{"compound": "TiMnRhCo", "space_group": "F4̄3m", "method": "BEEF-vdW", "net magnetic moment μ [μ_B/atom]": 1.21}
{"compound": "TiTa₂Se₄", "space_group": "C2/m", "method": "DFT-r2SCAN", "net magnetic moment μ [μ_B/atom]": 0.19}
{"compound": "CaLaZnIn", "system": "(110) slab, ca. 8 Å thick, outermost calcium exchanged for europium", "method": "DFT-HSE06", "net magnetic moment μ [μ_B/atom]": 1.21}
{"compound": "Rh₂CoAl₃", "space_group": "P4/mmm", "method": "DFT (LDA)", "net magnetic moment μ [μ_B/atom]": 0.00}
{"compound": "Fe₆Co₂N", "space_group": "I4/mmm", "method": "DFT-HSE06", "net magnetic moment μ [μ_B/atom]": 2.34}
{"compound": "NaReF6", "space_group": "Fm-3m", "system": "(001) surface, 12.6 Å film", "method": "DFT (LDA)", "net magnetic moment μ [μ_B/atom]": 0.17}
{"compound": "MnAu₈Cu₂", "system": "(110) slab, thickness: approx. 8 Å, indexing: ordered cell, substitution: Pd for outermost Au", "method": "DFT-r2SCAN", "net magnetic moment μ [μ_B/atom]": 0.42}
{"compound": "Rh3Co4", "space_group": "R-3m", "system": "(11-20) surface, 3.9 Å film", "method": "DFT-PBEsol", "net magnetic moment μ [μ_B/atom]": 1.32}
{"compound": "CuNb₂O₆ (copper niobate)", "space_group": "P1̄", "system": "(100)-oriented surface, 7.3 Å thick", "method": "r2SCAN+D3(BJ)", "remark": "not the ground state", "net magnetic moment μ [μ_B/atom]": 0.11}
{"compound": "Nb2Co7", "system": "(001) film, about 12 Å thick", "method": "DFT-r2SCAN", "remark": "doubtful", "net magnetic moment μ [μ_B/atom]": 1.07}
{"compound": "ZrNb₂CrC₄ (112̄0)", "space_group": "R3m", "system": "6.3 Å thick", "method": "DFT-PBEsol", "net magnetic moment μ [μ_B/atom]": 0.00}
{"compound": "ErTlSe₂", "space_group": "R3̄m", "method": "PBEsol+SOC", "net magnetic moment μ [μ_B/atom]": 0.66}
{"compound": "Li₄MgCdCo₂N₄", "space_group": "Pm", "method": "DFT-r2SCAN", "remark": "not the ground state", "net magnetic moment μ [μ_B/atom]": 0.50}
{"compound": "CaMnCl6", "space_group": "C2", "system": "sheet, 2 layers", "method": "DFT (LDA)", "net magnetic moment μ [μ_B/atom]": 0.38}
{"compound": "GdAu₂Si₂ (100)", "space_group": "I4/mmm", "system": "4.2 Å thick", "method": "DFT-HSE06", "net magnetic moment μ [μ_B/atom]": 1.43}
{"compound": "Cs₂RbFeF₆", "space_group": "Fm3̄m", "method": "r2SCAN+rVV10", "net magnetic moment μ [μ_B/atom]": 0.50}
{"compound": "ErAgTe₂", "space_group": "P4̄2₁m", "method": "DFT-PBEsol", "net magnetic moment μ [μ_B/atom]": 0.69}
{"compound": "CuMnO₂F₂", "space_group": "Cmmm", "method": "DFT-r2SCAN", "net magnetic moment μ [μ_B/atom]": 0.67}
{"compound": "CoSb₂O₆ (cobalt antimonate)", "space_group": "P3̄1m", "method": "HLE16", "remark": "not the ground state", "net magnetic moment μ [μ_B/atom]": 0.33}
{"compound": "CrCl2I", "space_group": "Cmcm", "method": "DFT (LDA)", "remark": "not the ground state", "net magnetic moment μ [μ_B/atom]": 0.75}
{"compound": "Cu₃Ta₂O₈", "space_group": "P1̄", "method": "DFT-HSE06", "remark": "not the ground state", "net magnetic moment μ [μ_B/atom]": 0.23}
{"compound": "Fe2Pt3Ni", "space_group": "P4/mmm", "system": "(110) surface, 7.6 Å film", "method": "DFT-HSE06", "remark": "doubtful: the run may have ended in a false, metastable or unconverged electronic or spin state", "net magnetic moment μ [μ_B/atom]": 1.52}
{"compound": "γ′-trinickel aluminide (311)", "space_group": "Pm3̄m", "system": "5.3 Å thick", "method": "HSEsol", "net magnetic moment μ [μ_B/atom]": 0.42}
{"compound": "Ti₃MnPd₄ (110)", "space_group": "P4/mmm", "system": "6.5 Å thick", "method": "DFT-r2SCAN", "remark": "doubtful", "net magnetic moment μ [μ_B/atom]": 0.19}
{"compound": "Cu₃GeO₄", "system": "(010) slab, thickness: approx. 11 Å, indexing: ordered cell, substitution: Se for outermost O", "method": "DFT-HSE06", "net magnetic moment μ [μ_B/atom]": 0.05}
{"compound": "Mn₄Al₃GaGe₄", "space_group": "I4mm", "method": "DFT-HSE06", "net magnetic moment μ [μ_B/atom]": 1.22}
{"compound": "VP₂S₆", "space_group": "R3", "system": "2D sheet, 1-layer-thick film", "method": "HSE06+D3(BJ)", "net magnetic moment μ [μ_B/atom]": 0.11}
{"compound": "FePt₂Ni₆ (100)", "space_group": "C2/m", "system": "7.7 Å thick", "method": "DFT (LDA)", "net magnetic moment μ [μ_B/atom]": 0.83}
{"compound": "Ba₂CrO₃F", "space_group": "P4/nmm", "method": "WC", "net magnetic moment μ [μ_B/atom]": 0.43}
{"compound": "MnRuCoSn", "space_group": "F-43m", "method": "DFT-r2SCAN", "net magnetic moment μ [μ_B/atom]": 1.12}
{"compound": "GdPdAl", "system": "(10-10) film, about 12 Å thick, with Sc for the outermost Gd", "method": "DFT-PBEsol", "net magnetic moment μ [μ_B/atom]": 1.59}
{"compound": "Fe₂Pd₈Au (001)", "space_group": "C2/m", "system": "11.8 Å thick", "method": "HSE12", "net magnetic moment μ [μ_B/atom]": 0.85}